{"compound": "ZnMg5Se6", "space_group": "P4/mmm, no. 123", "method": "MACE-MPA-0 (machine-learned potential)", "formation energy per atom [eV atom⁻¹]": -1.11}
{"compound": "Co2GeSi2", "space_group": "I4/mmm, no. 139", "method": "DFT-PBEsol", "volume [Å^3/atom]": 13.6}
{"compound": "MoW2O9", "space_group": "P-3m1, no. 164", "method": "DFT-PBEsol", "formation energy per atom [eV atom⁻¹]": -2.11}
{"compound": "GaInAsP", "space_group": "Pmm2, no. 25", "method": "PET-OMAD-S (machine-learned potential)", "incompressibility [GPa]": 64}